Computed values

Y3Ru2In (P4/mmm), +1% biaxial strain in the (110) plane by DFT-PBEsol (remark: without LO-TO splitting) → highest-frequency Γ mode without LO–TO splitting 215 1/cm